DFT-r2SCAN gives ZrGa on top of 3C-SiC (001) an energy per unit interface area of 2.17 J m⁻².

DFT-r2SCAN gives Hf$_{2}$Si on top of Si (110) an energy per unit interface area of 1.07 J m⁻².

DFT-r2SCAN predicts that YIn3 on Ge(001) has an energy per unit interface area of 0.52 J m⁻².

DFT-r2SCAN gives Hf$_{5}$Si$_{3}$ on top of InAs (001) an energy per unit interface area of 0.11 J m⁻².

DFT-r2SCAN gives HfB2 on Ge(001) an energy per unit interface area of 2.02 J m⁻².

DFT-r2SCAN gives PtAl$_{2}$ on top of AlGaN$_{2}$ (0001) an energy per unit interface area of 1.28 J m⁻².

DFT-r2SCAN gives VRh$_{3}$ on top of ZnO (10$\bar{1}$0) an energy per unit interface area of 1.57 J m⁻².

DFT-r2SCAN gives Ca$_{5}$Au$_{2}$ on top of CdTe (001) an energy per unit interface area of -2.12 J m⁻².

DFT-r2SCAN gives Sn on top of α-Ga$_{2}$O$_{3}$ (0001) an energy per unit interface area of 0.90 J m⁻².

DFT-r2SCAN gives YAg on top of Si (110) an energy per unit interface area of -1.09 J m⁻².

DFT-r2SCAN gives ZrB2 on 6H-SiC(0001) an energy per unit interface area of 1.45 J m⁻².

DFT-r2SCAN predicts that Sc on top of ZnO (000$\bar{1}$) has an energy per unit interface area of -9.72 J m⁻².

DFT-r2SCAN gives CoSi$_{2}$ on top of Si (111), with Be segregation an energy per unit interface area of 0.73 J m⁻².

DFT-r2SCAN gives RuAl on top of 4H-SiC (000$\bar{1}$) an energy per unit interface area of 2.06 J m⁻².

DFT-r2SCAN gives Sc2Pt on 4H-SiC(0001) an energy per unit interface area of 1.13 J m⁻².

DFT-r2SCAN gives Hf$_{5}$Ge$_{3}$ on top of GaN (000$\bar{1}$) an energy per unit interface area of 0.98 J m⁻².

DFT-r2SCAN predicts that NbIr on top of 3C-SiC (110) has an energy per unit interface area of 2.09 J m⁻².

DFT-r2SCAN predicts that CoSi on top of Si (111), with Ba segregation has an energy per unit interface area of 1.20 J m⁻².

DFT-r2SCAN gives HfSi2 on Si(110), with segregated Au an energy per unit interface area of 1.09 J m⁻².

DFT-r2SCAN gives La$_{3}$In on top of F-terminated diamond (001) an energy per unit interface area of -3.70 J m⁻².

DFT-r2SCAN gives Pd$_{2}$Si on top of SiGe (110) an energy per unit interface area of 1.00 J m⁻².

DFT-r2SCAN gives PdSn$_{3}$ on top of β-Ga$_{2}$O$_{3}$ (001) an energy per unit interface area of 1.08 J m⁻².

DFT-r2SCAN gives Ni$_{4}$B$_{3}$ on top of 3C-SiC (001) an energy per unit interface area of 1.41 J m⁻².

DFT-r2SCAN predicts that VIr on O-terminated diamond(110) has an energy per unit interface area of -2.39 J m⁻².